Simulation summary

Task: estimate the r²SCAN+D4 result for Bi2S3 (bismuth sulfide) in P63mc.
Answer: magnetic moment per atom 0.00 Bohr magnetons per atom

Task: estimate the PBE result for KLi2As in Fm-3m (gap: HSE06, wavelength: 589, thickness: 500).
Answer: computed Kane energy parameter of the lowest vertical band-to-band transition 8.47 eV

Q: What does r2SCAN give for Mg5Ag3Sb in P63/mcm?
A: The mean atomic volume is 20.3 Å^3/atom.

Q: What does r²SCAN+rVV10 give for LiTl2TaTe4 in I-42m?
A: The magnetic moment per atom is 0.00 Bohr magnetons per atom.

Q: What does r2SCAN give for Na2AgPbF5 in Cmc21?
A: The computed energy gap is 2.75 eV.

Q: What does r2SCAN give for LiBaP in P63/mmc?
A: The computed minimum vertical gap between the valence and conduction bands is 1.38 eV.

Task: estimate the r2SCAN result for LiMgPt3Zn in P4mm.
Answer: computed energy gap 0.00 eV

Q: What does r²SCAN+rVV10 give for LaBiTa2O8 in P1?
A: The ρ is 8.58 g/cm³, the energy relative to competing phases is 15 meV per atom and the cohesive energy of the solid is 6.86 eV atom⁻¹.

Q: What does PBEsol give for LiPdH in P4/mmm?
A: The ρ is 6.37 g/cm³ and the Fermi-level density of states is 0.15 per eV per atom.

Q: What does r²SCAN+rVV10 give for KSn2SbTe4 in C2/m?
A: The lowest optic-mode frequency ω_opt,min is 42 cm⁻¹ and the highest Γ-point phonon frequency including LO–TO splitting is 154 cm⁻¹.

Task: estimate the r2SCAN result for Dy3CuSnSe7 in P63.
Answer: formation energy -1.48 eV atom⁻¹

Q: What does HSE06+D3 give for WMo2Te6 in P-6m2?
A: The mean atomic volume is 23.8 Å^3/atom.